| Crystal | Symmetry | Case | Functional | Remark | Result |
|---|---|---|---|---|---|
| chlorinated m-HfO2(-111), Cl areal density 9.2 × 10¹⁴ cm⁻² | - | reaction Hf(NMe2)3* + Cl* + HNMe2(g) → Hf(NMe2)4* + HCl(g) at a top Hf atom (originally bonded to 4 O and 3 Cl), surface unit cell of 1.31 nm² | rev-vdW-DF2//r2SCAN+rVV10 | not checked against measurements; a state may be metastable; includes the strain of a crowded layer; may include a rearrangement of the surface | ΔE_rxn for the ligand-uptake step 1.58 eV |
| gaseous OsOF2 | - | name: difluorooxoosmium | PBE0-D3(BJ)//ωB97X-D3(BJ) | - | triplet energy relative to the singlet (without ZPE) 0.14 eV |
| one added water molecule (whole or as two hydroxyls) in amorphous In-Ga oxide (In:Ga = 1:5) | - | at a site beside a void where it rests at charge 0 as two hydroxyls, with O bonded to Ga at 1.96 Å, Ga at 2.25 Å, In at 2.31 Å, and O bonded to Ga at 1.91 Å, Ga at 1.96 Å | DD-PBE0 | a learned potential made the glass; not checked against measurements, and a related check on crystals missed; one site in one model | energy difference ΔE (two hydroxyls minus intact molecule) -0.34 eV |
| beta-Si3N4 | P63/m | Hf on Si's site, charge -1, spin 1/2, about Cs symmetry, nucleus: Si with 4 N at 1.65 to 1.75 Å, 3.06 Å from the atom with the most spin, mean of 2 alike | HSE06 | the isotropic part lacks core polarization | weakest principal silicon-29 hyperfine coupling -60.6 MHz; ²⁹Si A-tensor principal component of second-largest magnitude -60.8 MHz; largest-magnitude principal value of the ²⁹Si hyperfine tensor -70.0 MHz |